4H-SiC, boron on the silicon site
functional: derived from HSE06 and from a hydrogen-like model (on r2SCAN's band mass)
depth of the dopant acceptor level from the nearest band edge: 0.16 eV

α-ZnMoO4, lithium on the zinc site
functional: derived from HSE06, and from the study of a defect (r2SCAN, against HSE06's band edges)
depth of the dopant acceptor level from the nearest band edge: 1.04 eV

Ba4HfO6 in R-3c, potassium on the barium site
functional: derived from HSE06, and from the study of a defect (r2SCAN, against HSE06's band edges, with one trapped carrier's self-interaction removed)
depth of the dopant acceptor level from the nearest band edge: 0.62 eV

wurtzite ZnSe in P63mc, lithium on the zinc site
functional: derived from HSE06 and from a hydrogen-like model (on r2SCAN's band mass)
depth of the dopant acceptor level from the nearest band edge: 0.11 eV

InS in Pnnm, cadmium on the indium site
functional: derived from HSE06, and from the study of a defect (r2SCAN, against HSE06's band edges, with one trapped carrier's self-interaction removed)
depth of the dopant acceptor level from the nearest band edge: 0.52 eV

zinc-blende BeS in F-43m, Li on Be's site
functional: derived from HSE06, and from the study of a defect (r2SCAN, against HSE06's band edges, with one trapped carrier's self-interaction removed)
depth of the dopant acceptor level from the nearest band edge: 0.68 eV

PX-phase PbTiO3, aluminum on the titanium site
functional: derived from HSE06, and from the study of a defect (r2SCAN, against HSE06's band edges, with one trapped carrier's self-interaction removed)
depth of the dopant acceptor level from the nearest band edge: 0.79 eV

ordered Cd0.5Zn0.5SiAs2 in I-4, boron on the silicon site
functional: derived from HSE06 and from a hydrogen-like model (on r2SCAN's band mass)
depth of the dopant acceptor level from the nearest band edge: 0.03 eV

Ir3Si5 in P21/c, Al on Si's site
functional: derived from HSE06 and from a hydrogen-like model (on r2SCAN's band mass)
depth of the dopant acceptor level from the nearest band edge: 0.01 eV

In3AlP4 in P-43m, Zn on In's site
functional: derived from HSE06 and from a hydrogen-like model (on r2SCAN's band mass)
depth of the dopant acceptor level from the nearest band edge: 0.08 eV

Ba3SrTi4O12 in I4mm, Al on Ti's site
functional: derived from HSE06, and from the study of a defect (r2SCAN, against HSE06's band edges)
depth of the dopant acceptor level from the nearest band edge: 0.56 eV

Pb2Ti3O8 in C2/m, Al on Ti's site
functional: derived from HSE06, and from the study of a defect (r2SCAN+rVV10, against HSE06's band edges)
depth of the dopant acceptor level from the nearest band edge: 0.33 eV